Computed values

[r2SCAN+rVV10] β-Ga2O3(010) hydroxylated to 5.8 terminal OH and 5.8 bridging OH per nm², etch step *Ga + *OH + HCl(g) + H2O(g) → *Ga-Cl + H2O(g) + H2O(g) (HCl turning OH into H2O, with H2O as the proton's relay), 1.37 nm² surface cell (remark: not checked against measurements; a better way to the gas may need less; no saddle was found; the barrier from the intact adsorbed state is unknown): overall reaction barrier, taken as the greatest climb from any state to a later one on the energy profile including desorption = 2.09 eV
[PBEsol on HSE06 geometries] hexagonal lanthana, Ge-on-La substitution next to a Ge-on-La substitution, charge +1, spin 1/2, about C1 symmetry, nucleus: La with 7 O at 2.34 to 2.76 Å, 3.44 Å from the atom with the most spin, mean of 2 alike (remark: this charge is never the stable one; the isotropic part lacks core polarization): isotropic HFCC for lanthanum-139 = 22.6 MHz, b(¹³⁹La) (A∥ = a_iso + 2b) = 2.43 MHz
[RPBE + harmonic transition-state theory on rescaled rev-vdW-DF2 geometries and vibrations] near-surface B out-diffusion in Rh(100), 1.7 × 10¹⁴ B atoms/cm², migration from the most favorable site 2.15–4.3 Å deep to the most favorable one no deeper than 2.15 Å (remark: not checked against measurements): log₁₀ rate constant (s⁻¹) at 200 °C = -5.8, log₁₀ rate constant (s⁻¹) at 300 °C = -2.5, log₁₀ rate constant (s⁻¹) at 400 °C = -0.1
[DFT-r2SCAN] 2H-tungsten diselenide, H interstitial next to a Mo-on-W substitution, 2H polytype, at the measured lattice, charge +1, Cs symmetry, local vibrational mode: the 2nd highest of 3 found about its light atoms: H→D isotope shift of the defect's harmonic vibrational frequency = -392.6 cm-1, H/D wavenumber ratio in the harmonic approximation on deuteration of the defect = 1.412
[PBEsol ΔSCF on r2SCAN+rVV10 geometries] Ir(111), with a quarter layer of O in fcc hollows (2×2), Br atom (bonded to 3 Ir of the surface; Br-surface Ir 2.54 to 2.80 Å) of reacted SiBr4 (split into Br2Si (on Ir and O) and 2 × Br (on Ir)), coverage 0.98 per nm² (remark: not checked against measurements; other products may be lower): Br 3d5/2 binding energy shift relative to Br bonded to Si in gas-phase SiBr4 (work function of the adsorbate-free surface added) = -2.14 eV
[PBEsol ΔSCF on r2SCAN+rVV10 geometries] clean, distorted cubic TaN(100) surface, Si atom (bonded to 3 H and N) of intact adsorbed trisilylamine, at a coverage of 0.65/nm² (remark: not checked against measurements; the thin slab distorts; the surface is metastable, as it has a lower form; the slab is probably too thin, so it may be 0.4 eV off; at best metastable, as a reacted form is lower; a bond of the surface opens): ΔBE(Si 2p3/2) vs. Si bonded to 3 H and N in SiH3(NSi2H6)(g) (adsorbate-free surface work function added) = -2.17 eV
[optB86b-vdW on r2SCAN geometries] RhSi [Pnma], dissolved Ca, rich limits set by the pure elements or spontaneous vacancies, ignoring other compounds (remark: the same calculation in r2SCAN missed its lab check; this route is in doubt): equilibrium activation energy for diffusion by the Si vacancy mechanism, relative to its most stable site (Rh-rich limit) = 2.22 eV, activation energy for Si-vacancy-mediated diffusion at equilibrium under Si-rich conditions, referenced to the most stable site = 4.66 eV
[transition-state theory on RPBE with r2SCAN+rVV10's prefactor] lone Ru adatom at a step of Ag(100) whose edge runs along a close-packed row (remark: the same calculation in r2SCAN+rVV10 missed its lab check on barriers; the adatom is metastable, as it's lower once it enters or rearranges the surface): single-path rate of adatom descent at the step via the hopping mechanism at 25 °C = 0.00020 s⁻¹, single-path rate of adatom descent at the step via the hopping mechanism at 100 °C = 0.38 s⁻¹, single-path rate of adatom descent at the step via the hopping mechanism at 250 °C = 2100 s⁻¹, single-path rate of adatom descent at the step via the hopping mechanism at 400 °C = 250000 s⁻¹
[HSE06 on r2SCAN geometries] an extra Pb atom in hydrogenated amorphous silicon nitride (SiN:H) with 20% H, charge +1, Fermi level at mid-gap, mean over cells' lowest sites (remark: not checked against measurements; the glass is a bond-switching model; the guest binds to a flaw of the glass in some cells): E_sol (ref. free Pb atom) = -0.56 eV
[DFT-r2SCAN] dititanium nitride (Ti2N) [P4_2/mnm, no. 136], I bound to the Ti vacancy, I surrounded by 8 Ti and 2 N, with matrix N pushed off the regular sites (remark: rough, from a coarse k-mesh): V_rel = 10.8 Å3
[RPBE] interstitial B at the Σ5 (210)[001] symmetric tilt grain boundary in CsCl-type NiAl, boundary area 0.37 nm² per boron atom, laterally clamped tension normal to the boundary at 0 K, bicrystal with 88 sites, least width 5.7 Å, boundary spacing 14 Å, clean bicrystal length as gauge length, tension counted positive (remark: not fully relaxed): normal stress at 14.25% strain = 11.2 GPa, normal stress at 15% strain = 10.9 GPa, normal stress at 18% strain = 9.4 GPa, normal stress at 21% strain = 9.4 GPa
[transition-state theory on RPBE//r2SCAN+rVV10] otherwise uncovered (110) surface of GaSb, reaction CH3* + H* → CH4(g) (recombinative desorption) at two bonded surface atoms (Ga-CH3 and Sb-H), 1.58 nm² surface cell (remark: r2SCAN+rVV10 missed its lab check on barriers): common logarithm of the reaction rate constant over the barrier (s⁻¹) at T = 400 °C = 3.4, common logarithm of the reaction rate constant over the barrier (s⁻¹) at T = 550 °C = 5.2, common logarithm of the reaction rate constant over the barrier (s⁻¹) at T = 700 °C = 6.4
[transition-state theory on RPBE with r2SCAN+rVV10's prefactor] single Cu adatom on the Al(111) surface whose outermost layer is one-quarter Si (remark: not checked against measurements; the adatom is metastable, as it's lower once it enters or rearranges the surface; it's partly embedded in the top layer; the added element's arrangement is assumed; the prefactor is assumed, and may be tenfold off; only a scale, as the barrier is under 3 kT): atomic exchange rate per path, adatom with surface atom, at 100 °C = 2.8e+11 s⁻¹, atomic exchange rate per path, adatom with surface atom, at 250 °C = 6.1e+11 s⁻¹, atomic exchange rate per path, adatom with surface atom, at 400 °C = 9.5e+11 s⁻¹
[BEEF-vdW on rev-vdW-DF2 geometries] clean gold (111) surface, ordered monolayer of the thiol C11H24OS (R-SH → RS* + ½ H2, R = 11-hydroxyundecyl), Γ = 4.58 molecules nm⁻², 1/cell (remark: not checked against measurements; without the metal adatoms that real thiolates bind; without the herringbone reconstruction): reaction energy per molecule relative to the uncoated surface and gas-phase molecules (negative = favorable) = -0.77 eV
[r2SCAN+rVV10] a shorted capacitor of wurtzite Al0.67Sc0.33N (0001) between Ru-ended RuAl(001) electrodes, 8 cation planes thick, ordered alloy with zigzag chains of the rarer cation, CsCl-type RuAl strained to fit the film, abrupt single-domain model, polarized from bottom to top, with one N moved from the film's outermost layer into the electrode at the bottom interface, one per 83 Å², neutral cell (remark: not checked against measurements; the electrode is strained by up to 5.5%): relaxed vacancy–Sc nearest-neighbor distance = 2.08 angstrom, relaxed vacancy–Ru nearest-neighbor distance = 1.65 angstrom, relaxed vacancy–N nearest-neighbor distance = 2.83 angstrom, relaxed vacancy–Al nearest-neighbor distance = 1.75 angstrom, relaxed N–Ru nearest-neighbor distance of the moved N = 2.04 angstrom, relaxed N–Al nearest-neighbor distance of the moved N = 1.86 angstrom
[r2SCAN ΔSCF on r2SCAN+rVV10 geometries] bare W(110) surface, B atom (in B2H5; bonded to 3 H and B, and to 3 W of the surface) of the adsorbed product of the step B2H6 → H* + B2H5* (B2H6 dissociates at its B-H bond), at a coverage of 0.88/nm² (remark: not checked against measurements; the product may have lower forms): B 1s binding energy shift with respect to B bound to 4 H and another B in gaseous B2H6 (adsorbate-free surface's work function added) = -2.26 eV, initial-state component of the B 1s binding-energy shift with respect to B bonded to 4 H and another B in the free B2H6 molecule (vacuum-referenced by adding the adsorbate-free surface's work function) = 1.65 eV, final-state term of the B 1s CLS (ref. B bound to 4 H and B in B2H6 gas, adsorbate-free surface WF added) = -3.91 eV
[PBEsol on r2SCAN geometries] extra Ag atom in OSG (SiCOH) in which one quarter of the bridges are CH2, charge q = 0, average of all cells (remark: not checked against measurements; the glass is a bond-switching model): Em for migration 10 Å away from the lowest-energy site = 0.22 eV
[PBEsol ΔSCF on r2SCAN+rVV10 geometries] hydroxylated (1-102) surface of α-Al2O3 with OH coverages of 4.1 nm⁻² (terminal) and 4.1 nm⁻² (bridging), O atom (bonded to C, and to Al of the surface) of intact adsorbed acetylacetone (enol), at a coverage of 0.82/nm² (remark: at best metastable, as a reacted form is lower): O 1s binding energy (referenced to the vacuum level of the adsorbate-free surface, calibrated to one measured line) = 537.25 eV, O 1s core-level shift with respect to the substrate line = 1.39 eV
[HISS] H_i in a-In-Ga-Sn-O (In:Ga:Sn = 4:1:1) (remark: a learned potential made the glass; not checked against measurements; some of its traps are shallow in r2SCAN, and may ionise in a larger cell): site-to-site spread (1σ) in the energy of an OH group next to two trapped electrons, referenced to the hydride, for charge state -1 = 0.56 eV
[rev-vdW-DF2] CH3O on Cp-precovered Ru(0001) (1.3 Cp/nm²), surface cell area 1.59 nm²: shortest O–Ru bond length between adsorbate and surface = 2.15 angstrom, C–H bond length in the adsorbate = 1.10 angstrom, C–O bond length in the adsorbate = 1.43 angstrom
[DD-r2SCAN] wurtzite aluminum nitride [P6_3mc, no. 186], S-on-N substitution next to an O-on-N substitution, energetically preferred configuration in each charge state (remark: the pair may not be bound; its two charges lie on unlike sites or axes; not checked against measurements): trap level Et − Ev (0/+2) = 4.94 eV, shift per unit pressure of the (+2/0) defect level measured from the valence band edge, ET − EV = 17 meV/GPa, rate of change with pressure of EC − ET for the (+2/0) level = 27 meV/GPa
[r2SCAN+rVV10] NH2/NH-terminated β-Si3N4(0001) (6.0 NH2 nm⁻², 6.0 NH nm⁻²), band of the antisymmetric Si-N stretch of NH2 bonded to two Si (one mode per cell) at the reacting site after the step N-MoCl4* + NH3 → N-MoCl3(NH2)* + HCl (earlier: MoCl5 binds at N-H and loses Cl as HCl; one surface proton had also moved), cell area 1.5 nm² (remark: the product may have lower forms): average length of the stretching bonds = 1.823 angstrom, Cartesian harmonic force constant k coupling the two atoms along their bond = 9.9 eV/Å²
[HSE06-D3(BJ)//r2SCAN+rVV10 with a ωB97M-V cluster correction] α-cristobalite SiO2(101) surface with 4.9 NH2/nm², reaction N-H* + WF6 → N-WF5* + HF (first ligand exchange), 1.63 nm² supercell (remark: r2SCAN+rVV10 missed its lab check on barriers; the surface is metastable, as it has a lower form): Ea (from the adsorbed state) = 0.84 eV, energy of the activated complex with the isolated reactants taken as zero = -0.08 eV, reverse barrier, transition-state energy minus that of an intermediate = 0.58 eV, overall barrier for reaction and desorption, taken as the largest uphill energy difference from any earlier to any later state = 1.08 eV
[detailed balance with unit sticking on RPBE//rev-vdW-DF2] CH3CH(CH3)NH2 on Al-terminated Ni2Al3(10-11) (remark: the same calculation in rev-vdW-DF2 missed its lab check on binding energies): log10 of the desorption rate constant in s⁻¹ at 200 °C = 10.4, log10 of the desorption rate constant in s⁻¹ at 300 °C = 11.5, log10 of the desorption rate constant in s⁻¹ at 400 °C = 12.2